DFT results

We ran a dielectric-dependent hybrid + SOC on the junction between LaAlO3 and LaAl0.75Sc0.25O3, pseudomorphic on BiAl0.75Sc0.25O3(001) and found that its hole barrier from the first layer into the second is 0.0587 eV, its calculated first layer's gap is 5.51 eV and its calculated second layer's gap is 5.83 eV.
We ran a dielectric-dependent hybrid + SOC on the junction between LaScO3 and Ba0.5Sr0.5TiO3, pseudomorphic on NdScO3(001) and found that its hole barrier from the first layer into the second is -0.377 eV, its calculated first layer's gap is 6.18 eV and its calculated second layer's gap is 3.18 eV.